Calculated properties

gaseous P(vinyl)2, name: divinylphosphorus
functional: ωB97X-D3(BJ)
distance from the phosphorus centre to a ligand carbon atom: 1.779 Å
angle C-P-C: 101 °